Task: estimate the r²SCAN result for rhombohedral ScLuLa2O6 (space group R3).
Answer: density 6.61 g/cm³, energy above competing phases 111 meV/atom and cohesive energy 7.02 eV/atom

Task: estimate the PBE result for Rh(100) homoepitaxy at 630 K and a deposition rate of 0.5 ML/s.
Answer: terrace barrier 0.912 eV and descent barrier 1.21 eV

Task: estimate the r²SCAN+rVV10 result for hexagonal TiHf (space group P-6m2).
Answer: volume 19.8 Å³/atom

Task: estimate the r²SCAN result for tetragonal Pb2CdNp (space group P4/mmm).
Answer: density 11.69 g/cm³, cohesive energy 3.02 eV/atom and states at Fermi level 0.577 per eV per atom

Q: What does r²SCAN+rVV10 give for cubic PbY3C (310) (space group Pm-3m)?
A: The surface energy is 1.42 J/m2.

Task: estimate the r²SCAN result for Pd5SnP (space group P4/mmm).
Answer: volume 15.6 Å³/atom

Task: estimate the r²SCAN+rVV10 result for orthorhombic LaNaSiSe4 (space group P212121).
Answer: formation energy -1.38 eV/atom

Task: estimate the r²SCAN result for HfO2: monoclinic HfO2 with 1 Ag, 1 F and 1 H added, in charge state +2, structure 6c94d6.
Answer: energy from the start -1.47 eV

Q: What does r²SCAN give for FeBe4Al (space group F-43m)?
A: The density is 3.63 g/cm³, the energy above competing phases is -48 meV/atom, the cohesive energy is 4.10 eV/atom and the states at Fermi level is 0.26 per eV per atom.

Task: estimate the r²SCAN+rVV10 result for Ac2Pd2Hg (space group Cmmm).
Answer: magnetic moment 0.00 μB/atom

Q: What does HSE06 give for orthorhombic PdCs2Cl2F2 (space group Cmmm)?
A: The calculated least direct gap is 3.49 eV.

Q: What does r²SCAN give for hexagonal Sn4Au3Ag5O12 (space group P-62m)?
A: The density is 8.54 g/cm³, the cohesive energy is 3.94 eV/atom and the states at Fermi level is 0.172 per eV per atom.

Task: estimate the PBE result for cubic MgScLa2 (space group Fm-3m).
Answer: volume 30.9 Å³/atom

Task: estimate the r²SCAN+rVV10 result for hexagonal Bi2Hf3CsSb3 (0001) (space group P63/mmc).
Answer: surface energy 0.25 J/m2

Task: estimate the HSE06 result for orthorhombic Si2CN4 (space group Aea2).
Answer: calculated band gap 5.78 eV

Task: estimate the HSE06 result for CaTiBr6 (space group R3).
Answer: calculated band gap 2.61 eV

Q: What does r²SCAN give for cubic NiY (110) (space group Pm-3m) (ISPIN = 1)?
A: The work function is 3.16 eV.

Q: What does HSE06, with the vacuum from r²SCAN+rVV10 give for the (0001) surface of GaAlPSe (space group P-3m1)?
A: The ionisation energy by HSE06 is 4.93 eV and the electron affinity by HSE06 is 3.21 eV.

Q: What does r²SCAN give for beryllium-doped GaSb with a dopant concentration of 10^20.37 cm⁻³, annealed at 400 °C after growth at 700 °C, an anion share of 0.6 and a hydrogen partial pressure of 10^−1 bar?
A: The log10 of the holes per cm³ is 20.37, the acceptor level is 0.00997 eV and the supersaturation is -0.0647 eV.

Task: estimate the HSE06 result for Na2BeH4 (space group P21/m).
Answer: calculated least direct gap 6.01 eV

Q: What does r²SCAN give for orthorhombic Rh3LaSi2 (space group Imma)?
A: The formation energy is -1.12 eV/atom.

Task: estimate the LDA result for BaBeSi (space group P63/mmc) (compare: mixture).
Answer: volume in LDA 22.63 Å³ per atom and formation energy in LDA -0.195 eV per atom

Q: What does RPBE give for tetragonal Pt2DySi2 (103) (space group I4/mmm)?
A: The adsorption energy of CH3 by RPBE is 0.42 eV, the adsorption energy of C by RPBE is 2.53 eV and the adsorption energy of C less that of CH3 by RPBE is 2.11 eV.

Task: estimate the PET-MAD result for the (110) surface of RhPdCuSn (space group F-43m).
Answer: adsorption energy of whole CH4 by a learned potential, which relaxed the structures -0.07 eV and energy of CH4's fragments side by side by a learned potential, which relaxed the structures 0.31 eV